Simulation summary

## Ru substituting for Si at the (103)[010] symmetric tilt grain boundary in C11b MoSi2, one solute atom per 0.99 nm²
r²SCAN results
remark: not checked against measurements; may not be fully relaxed; the solute relaxes over 1 Å off that site
segregation energy from a substitutional site in bulk MoSi2 (negative if bound) (most stable site): -2.38 eV

## Hf0.5Zr0.5O2 (polar orthorhombic Pca2₁) doped with La on 12.5% of the cation sublattice and charge-balanced by vacancies on 3.12% of O sites, epitaxially strained to the (001) plane of the polar phase at +2% biaxial strain, in its own lowest-energy orientation, single Hf14Zr14La4O62 SQS
r2SCAN+rVV10 results
remark: not checked against measurements; the best-oriented polar phase is strongly distorted
shortest edge of the pseudocubic cell: 5.061 Å
middle edge of the pseudocubic cell: 5.214 Å
longest edge of the pseudocubic cell: 5.393 Å